When the gas-phase dissociation GeMeCl2⁺ → GeMeCl + Cl⁺ is calculated with ωB97M-V//ωB97X-D3(BJ) (remark: not checked against measurements), the dissociation energy at 0 K is 7.91 eV.
When the band of the antisymmetric Si-H stretch of SiH3 bonded to Si (one mode per cell) at the reacting site after the step SiH4(g) → SiH3* + H* (at an atom of a step's edge and the lower terrace's nearest (bare Si and bare C); with very narrow terraces) on otherwise H-covered 4H-SiC(000-1) with bilayer steps (A_cell = 2.6 nm²) is calculated with r2SCAN+rVV10 (remark: the product may have lower forms), the mean length of the stretching bonds is 1.487 Å and the Cartesian force constant between the bond's two atoms (along the bond) is 16.4 eV/Å².
We ran HSE on a copper interstitial defect (Cu_i) in cubic dysprosium oxide in Ia-3 (remark: a lower state may be missing; the carriers may be the host's own; less sure for a partly filled d or f shell; a charge may not be stable; the host's gap may be too narrow; this method missed its lab check) and found that its transition level above valence band (+3/+2) is 0.19 eV and its transition level below conduction band (+3/+2) is 5.28 eV.
When the Sc adatom on Al-terminated L12 Al3Sc(210) (ideal bulk truncation, energetically most favorable termination) is calculated with r²SCAN (remark: not checked against measurements; uses lower magnetic states in which it wasn't relaxed; this ideal face wouldn't be stable in equilibrium), the Vineyard attempt frequency (along [001]) is 24 THz and the magnitude of the saddle's imaginary frequency (along [001]) is 2.2 THz.
When the gas-phase electron-impact dissociative ionization e + GeF2 → GeF⁺ + F + 2e is calculated with B2GP-PLYP-D3(BJ)//ωB97X-D3(BJ) (remark: not checked against measurements), the thermochemical threshold energy at 0 K is 13.10 eV.
When the gas-phase ligand exchange Cu(iPr-amd) + Al(CH3)2Cl → CuCl + Al(iPr-amd)(CH3)2 (iPr-amd: N,N'-diisopropylacetamidinate) is calculated with ωB97M-V//ωB97X-D3(BJ) (remark: not checked against measurements), the reaction enthalpy at 298 K is -97.4 kJ/mol, the Gibbs energy of reaction at 100 °C and 1 bar is -85.4 kJ/mol, the Gibbs energy of reaction at 200 °C and 1 bar is -82.3 kJ/mol, the Gibbs energy of reaction at 300 °C and 1 bar is -79.2 kJ/mol and the Gibbs energy of reaction at 400 °C and 1 bar is -76.1 kJ/mol.
When an oxygen interstitial defect (O_i) in cubic carbon in Fd-3m (1 × 10²⁰ neutral defects per cubic centimeter) is calculated with r2SCAN + T-matrix and Boltzmann transport (remark: this method missed its lab check; rough, as an atom is too loosely held to be harmonic), the lattice thermal conductivity at 300 K (free paths limited by boundaries to 20 nm) is 66.4 W/(m K), the lattice thermal conductivity at 300 K (free paths limited by boundaries to 100 nm) is 200 W/(m K) and the lattice thermal conductivity at 300 K (free paths limited by boundaries to 1000 nm) is 485 W/(m K).
When the elementary step *Al(N(CH3)2)Br → *Al(N(CH3)2) + *Br on the Al termination of γ-TiAl(110) is calculated with harmonic transition-state theory on RPBE//rev-vdW-DF2, the log10 of the forward rate constant in s⁻¹ (200 °C) is 4.7, the log10 of the forward rate constant in s⁻¹ (300 °C) is 6.1, the log10 of the forward rate constant in s⁻¹ (400 °C) is 7.0 and the log10 of the backward rate constant in s⁻¹ (300 °C, per site at unit coverages) is 12.6.
When an In atom (bonded to 6 O; 3.96 Å from the defect) at an O vacancy (charge 0; the missing O was bonded to 2 Ga and 1 Zn; nearest metals Ga at 1.6 Å, Ga at 1.6 Å, Zn at 2.0 Å, Zn at 3.8 Å and In at 3.8 Å) in amorphous InGaZnO4 is calculated with r²SCAN (remark: not checked against measurements; a learned potential made the glass; with the core hole its sign may differ), the initial-state In 1s binding-energy shift (relative to its element's mean in the defect-free film) is 0.39 eV and the initial-state In 1s binding-energy shift (relative to the same atom without the defect) is 0.08 eV.
When RuO4 on α-cristobalite SiO2(101) with 4.9 single silanols per nm² (non-dissociative adsorption, θ = 0.61 nm⁻²) is calculated with RPA@PBEsol//r2SCAN+rVV10 (remark: not checked against measurements), the adsorption energy (negative if bound) is -0.31 eV.
When gaseous Cu(acac)(CO) (name: (acetylacetonato)(carbonyl)copper) is calculated with ωB97X-D3(BJ), the zero-point energy is 3.294 eV.
We ran transition-state theory on optB88-vdW//r2SCAN+rVV10 on the reaction HfCl4 → HfCl4* (between the inhibitors) at a full inhibitor layer of diethyl disulfide (bound by Et2S2 → 2 C2H5S*; 2.7 per nm²), less one molecule per cell, on clean W(110) (at a gas pressure of 10 Pa, in a 1.48 nm² simulation cell) (remark: not checked against measurements; from a constrained structure, not a true saddle; the inhibitors move aside, over an unknown barrier; the top may be a constrained point on the way into the layer; with estimated vibrations) and found that its log10 of the net rate per site in s⁻¹, ignoring competing reactions (150 °C) is 4.2, its log10 of the net rate per site in s⁻¹, ignoring competing reactions (250 °C) is 4.1 and its log10 of the net rate per site in s⁻¹, ignoring competing reactions (350 °C) is 2.8.
We ran harmonic transition-state theory on r2SCAN+rVV10//rev-vdW-DF2 on the reaction NO* → N* + O* on Si-terminated NiSi2(111) (remark: the same calculation in rev-vdW-DF2 missed its lab check on barriers) and found that its log10 of the backward rate constant in s⁻¹ (300 °C, per site at unit coverages) is -2.1.
When the aqueous cleavage of the Si-Si bond of Si(OH)3-SiH2BH3⁻ (a cluster model of boron-doped silicon) by HF (3 further explicit waters, etchant at 1 mol/L, associative path) is calculated with r2SCAN-D4/SMD//B3LYP-D4 (remark: this method missed its lab check), the Gibbs energy of the reactant complex relative to the separated reactants (25 °C) is 11.7 kJ/mol, the Gibbs energy of the first transition state relative to the separated reactants (Si-F forms, 25 °C) is 84.9 kJ/mol, the Gibbs energy of the intermediate relative to the separated reactants (adduct, 25 °C) is 56.5 kJ/mol, the Gibbs energy of the second transition state relative to the separated reactants (Si-Si breaks and 2 H transfers, 25 °C) is 159.3 kJ/mol and the Gibbs energy of the product complex relative to the separated reactants (25 °C) is -120.1 kJ/mol.
When the interstitial-interstitial H–N complex in cubic molybdenum in Im-3m (108-site supercell, pair separation 3.56 Å, 1 common host neighbor, H coordinated by 4 Mo and N by 6 Mo) is calculated with RPBE on rescaled r2SCAN geometries (remark: not checked against measurements; the interaction reaches far, so further shells and periodic images may matter), the binding energy (positive if they attract) is 0.061 eV.
When an oxygen interstitial (O_i) in m-hafnium oxide (charge -1, spin 1/2, about C1 symmetry, nucleus: Hf with 7 O at 2.05 to 2.25 Å, 3.17 Å from the atom with the most spin) is calculated with DD-PBE0 on HSE06 geometries (remark: this charge is never the stable one), the net spin on the atom (in its Voronoi cell) is -0.006 electrons.
When gaseous CH3CF3 (name: 1,1,1-trifluoroethane) is calculated with binary-encounter-Bethe (BEB) theory on Hartree-Fock orbitals with an ωB97M-V threshold (remark: not checked against measurements), the electron-impact ionization rate coefficient (Maxwellian electrons, kT = 2 eV) is 1.4e-17 m³/s, the electron-impact ionization rate coefficient (Maxwellian electrons, kT = 3 eV) is 2.5e-16 m³/s, the electron-impact ionization rate coefficient (Maxwellian electrons, kT = 5 eV) is 3.1e-15 m³/s and the electron-impact ionization rate coefficient (Maxwellian electrons, kT = 10 eV) is 2.6e-14 m³/s.
When the reaction 1/2 [CoCl2]2(g) + 6 SiHCl3(g) → CoSi(s) + 5 SiCl4(g) + 3 H2(g) is calculated with RPBE//rev-vdW-DF2 (remark: this method missed its lab check, putting depositions too far uphill), the electronic reaction energy is -2.41 eV, the reaction free energy with each gas at 1 bar (200 °C) is -2.60 eV, the reaction free energy with each gas at 1 bar (300 °C) is -2.62 eV and the reaction free energy with each gas at 1 bar (400 °C) is -2.64 eV.
We ran r²SCAN on a Zn atom (bonded to 5 O; 3.09 Å from the defect) at an O vacancy holding one H (charge +1; as H on metal; the missing O was bonded to 3 Ga; nearest metals Ga at 1.7 Å, Ga at 2.0 Å, Ga at 2.7 Å, Zn at 3.2 Å and Zn at 3.2 Å) in a-Ga-Zn-O (cation ratio Ga:Zn = 1:1) (remark: not checked against measurements; a learned potential made the glass; without the cell's charged background, about 0.2 eV higher per unit of positive charge; with the core hole its sign may differ) and found that its initial-state Zn 1s binding-energy shift (relative to its element's mean in the defect-free film) is -0.22 eV and its initial-state Zn 1s binding-energy shift (relative to the same atom without the defect) is 0.05 eV.
When gas-phase negative ion formation via e⁻ + PtO(OH) → Pt(OH) + O⁻ is calculated with B2GP-PLYP-D3(BJ)//ωB97X-D3(BJ) (remark: not checked against measurements; spin-contaminated), the thermochemical threshold energy at 0 K is 2.89 eV.
We ran r²SCAN on an O atom (bonded to 4 In; 3.85 Å from the defect) at interstitial H (charge +1; as a hydroxyl; nearest metals In at 2.9 Å, In at 2.9 Å, In at 2.9 Å, In at 3.1 Å and In at 3.1 Å) in amorphous In2O3 (remark: such values missed their lab check; a learned potential made the glass) and found that its quadrupole coupling C_Q of ¹⁷O is 2.11 MHz and its field-gradient asymmetry η is 0.33.
We ran r²SCAN on an In atom (neighbours O at 2.08, 2.16, 2.18, 2.21, 2.28 and 2.31 Å; nearest metal Zn at 3.04 Å; 4.99 Å from the defect) at an O vacancy (charge +1; the missing O was bonded to 4 Zn; nearest metals Zn at 1.9 Å, Zn at 1.9 Å, Zn at 2.0 Å, Zn at 2.4 Å and Zn at 3.4 Å) in a-In-Zn-O (cation ratio In:Zn = 1:2) (remark: a learned potential made the glass; it may ionize in a larger cell; this form is never the stable one in HSE06) and found that its net s spin on the atom (in its PAW sphere) is 0.003 electrons, its net p spin on the atom (in its PAW sphere) is 0.001 electrons and its net d spin on the atom (in its PAW sphere) is 0.001 electrons.
When the decomposition of adsorbed BH2N(C(CH3)(NCH3))(CH3) to adsorbed BHN(C(CH3)(NCH3))(CH3) and adsorbed H over Ru(0001) is calculated with rev-vdW-DF2 (remark: this method missed its lab check), the activation barrier from the adsorbed reactant is 0.16 eV and the energy of the transition state relative to the gas-phase reactant is -3.31 eV.
We ran scalar-relativistic Hartree-Fock on an isolated C⁰–Fe⁰ atom pair (b = 0 trajectory on the lowest electronic state found, as a function of relative translational energy) (remark: not checked against measurements) and found that its distance of closest approach (at 3 eV) is 1.390 Å, its distance of closest approach (at 10 eV) is 1.130 Å, its distance of closest approach (at 30 eV) is 0.907 Å, its distance of closest approach (at 100 eV) is 0.701 Å, its distance of closest approach (at 300 eV) is 0.522 Å and its distance of closest approach (at 1000 eV) is 0.3354 Å.
When gaseous MnOCl⁺ (sextet, rearranged, cation of: chlorooxomanganese) is calculated with ωB97X-D3(BJ) (remark: a ground state's spin is unsure), the Hirshfeld charge on the Mn atom is 1.02 e, the Hirshfeld charge on the O atom is -0.22 e, the Hirshfeld charge on the Cl atom is 0.20 e, the Hirshfeld spin population on the Mn atom is 4.69, the Hirshfeld spin population on the O atom is 0.18 and the Hirshfeld spin population on the Cl atom is 0.13.
When an O atom (bonded to 2 Ga and 2 Zn; 3.05 Å from the defect) at an O vacancy holding one H (charge +1; as H on metal; the missing O was bonded to 1 In and 2 Zn; nearest metals Zn at 1.8 Å, In at 2.0 Å, Zn at 2.8 Å, Zn at 2.9 Å and Zn at 3.0 Å) in amorphous In-Ga-Zn oxide (In:Ga:Zn = 1:1:2) is calculated with r²SCAN (remark: not checked against measurements; a learned potential made the glass; without the cell's charged background, about 0.2 eV higher per unit of positive charge; with the core hole its sign may differ), the initial-state O 1s binding-energy shift (relative to its element's mean in the defect-free film) is 0.38 eV and the initial-state O 1s binding-energy shift (relative to the same atom without the defect) is 0.07 eV.
When Si–O bond cleavage in the silicon oxynitride cluster model Si(NH2)2(OH)-OSiH3 by HF together with H3O⁺ in aqueous solution (1 M pre-complexed etchant, +3 explicit H2O, associative route) is calculated with PBE0-D3(BJ)/SMD//B3LYP-D4 (remark: this method missed its lab check; probably overstates the barrier, as another protonated group would leave first), the Gibbs energy barrier at 25 °C (largest rise from the reactants or any minimum reached first) is 39.3 kJ/mol and the log10 of the Eyring rate per bond in s⁻¹ (25 °C, 1 mol/L of preassociated etchant) is 5.9.
When the reaction SiH2(g) + H* → SiH3* (insertion in a surface bond) at a surface Ga atom on GaN(0001) surface with hydrogen adatoms (three-quarters of the surface atoms H-terminated, A = 1.05 nm² per cell) is calculated with r2SCAN+rVV10, the Bader charge of the reacting Ga atom at the transition state is 1.56 e, the Bader charge of the reacting H atom at the transition state is -0.66 e and the Bader charge of the reacting Si atom at the transition state is 1.44 e.
When one Ar atom in a-Si2N2O (passing through a ring of 6 Si, 2 N and 4 O at one cell's bottleneck, centered 1.97 Å from the nearest atom of the glass before gas insertion, closest approach Ar to N 2.38 Å) is calculated with PBE0-D3(BJ) on r2SCAN+rVV10 geometries (remark: not checked against measurements; a learned potential made the glass), the barrier to permeation (highest point of the easiest path through the glass, relative to the free gas) is 3.71 eV and the barrier to diffusion (highest point of the easiest path through the glass, relative to the lowest site) is 3.98 eV.
When the reaction SiCl4(g) → SiCl3* + Cl* (dissociative adsorption) at the two atoms of one dimer (bare Si and bare Si) on 2×1-reconstructed Si(001), otherwise H-terminated (lateral cell area of 2.36 nm²) is calculated with HSE06-D3(BJ)//r2SCAN+rVV10 (remark: r2SCAN+rVV10 missed its lab check on barriers), the activation barrier (from the adsorbed state) is 0.30 eV, the transition-state energy (relative to the separated reactants) is -0.25 eV, the reverse barrier is 2.61 eV and the overall barrier (largest rise from any state to a later one) is 0.30 eV.
When regular O site near the interface between amorphous InGaZnO4 and amorphous Al2O3 on top of it (1.2 Å into the amorphous Al2O3 from interface 1, total charge +1, reaction: O-H → H on another O, sought towards the channel's middle) is calculated with HSE06 + transition-state theory with a kT/h prefactor (remark: one path at one site in one model; the products have a lower arrangement; not checked against measurements), the log10 of the zero-point-corrected reverse rate per second (at 125 °C) is 1.5 and the log10 of the zero-point-corrected reverse rate per second (at 400 °C) is 6.4.
We ran rev-vdW-DF2//r2SCAN+rVV10 on the reaction 1/2 S2(g) → S(surface) on S adsorbed on clean Al(111), coverage 14.5 nm⁻² (A = 0.83 nm² per surface cell) (remark: r2SCAN+rVV10 missed its lab check; a rebuilt layer, which a real surface needn't reach) and found that its mean reaction energy (from zero up to this coverage) is -2.59 eV and its mean reaction energy (from 10.9 per nm² up to this coverage) is -2.71 eV.